DFT results

compound; method; remark; result
oxygen vacancy in amorphous Ga–Zn–O (Ga:Zn = 1:2); HISS; "a learned potential made the glass; not checked against measurements"; sample-to-sample standard deviation of the +2/0 charge-state transition level, between the ground-state sites of each charge 0.24 eV
hydrogen interstitial (H_i) in amorphous InGaZnO₄; HISS; "a learned potential made the glass; not checked against measurements; some of its traps are shallow in r2SCAN, and may ionise in a larger cell"; sample-to-sample standard deviation of the +1/-1 charge-state transition level, between the ground-state sites of each charge 0.20 eV